{"compound": "lithium gallium aluminum telluride Li2GaAlTe4", "space_group": "I-4, No. 82", "method": "DFT-HSE06", "net magnetic moment μ [μB per atom]": 0.00}
{"compound": "CaNi4In6", "space_group": "P-6m2", "system": "spin-orbit: if heavy", "method": "anisotropic Eliashberg theory in r²SCAN", "anisotropic Migdal–Eliashberg critical temperature Tc (r²SCAN, SOC-corrected where applicable) [K]": 0.0}
{"compound": "intermetallic Ba4Zn3Ga5", "space_group": "P-6m2, No. 187", "method": "DFT-r2SCAN", "remark": "the magnetic order is undecided", "net magnetic moment μ [μB per atom]": 0.04}
{"compound": "YAl3Cl12", "space_group": "P3112", "method": "DFT-HSE06", "calculated VBM–CBM gap [eV]": 5.56}
{"compound": "E-type gadolinium disilicate (100) surface", "space_group": "Pnma, No. 62", "method": "DFT-r2SCAN", "surface energy [J/m^2]": 1.01}
{"compound": "strontium niobium oxide SrNb6O16", "space_group": "Cm, No. 8", "method": "r²SCANh, of the electrons alone, at long wavelengths", "refractive index anisotropy (Δn)": 0.101, "refractive index": 2.203}
{"compound": "two-layer pseudowollastonite (monocalcium silicate)", "system": "(10-1) surface plane", "method": "DFT-r2SCAN", "ionization potential (IP) [eV]": 7.09}
{"compound": "ScTiNi2Sn2", "space_group": "R3m", "method": "r²SCAN+rVV10", "net magnetic moment μ [μB per atom]": 0.00}
{"compound": "NiIrSbO6 (110) surface", "space_group": "P42nm, No. 102", "method": "r²SCAN+U", "ionization potential (IP) [eV]": 6.68}
{"compound": "AsTe", "space_group": "Fm-3m", "method": "r²SCAN+rVV10", "formation enthalpy [eV atom⁻¹]": 0.12}
{"compound": "calcium gallium germanide Ca2GaGe", "space_group": "Amm2, No. 38", "system": "start: PBEsol", "method": "G₀W₀@PBEsol", "excited-electron lifetime at 2 eV from one-shot GW on top of PBEsol [fs]": 4.7, "electron inelastic mean free path at 2 eV (G0W0 on top of PBEsol) [nm]": 2.0, "quasihole lifetime at 2 eV from one-shot GW on top of PBEsol [fs]": 2.6, "hole IMFP at 2 eV from PBEsol-based G0W0 [nm]": 1.3, "electron inelastic mean free path at 5 eV (G0W0 on top of PBEsol) [nm]": 0.5}
{"compound": "tantalum nickel arsenide Ta2NiAs", "space_group": "P21/m, No. 11", "method": "DFT-PBEsol", "bulk modulus [GPa]": 228}
{"compound": "In2Ga3As3S3", "space_group": "Pmm2, No. 25", "method": "a fit to the RPA's screening (on r²SCAN's bands)", "screening wave vector [Å⁻¹]": 1.17}
{"compound": "copper indium gallium oxide Cu2InGaO4", "space_group": "P-3m1, No. 164", "method": "DFT-HSE06", "calculated min. direct gap [eV]": 3.02, "ρ [g/cm³]": 6.32, "E_hull (compound itself excluded from the hull) [meV atom⁻¹]": 53}
{"compound": "Bi4Sb3Te", "space_group": "Pm", "method": "r²SCAN+rVV10", "formation enthalpy [eV atom⁻¹]": -0.01}
{"compound": "α-germanium", "method": "DFT-r2SCAN", "formation enthalpy [eV atom⁻¹]": 0.00}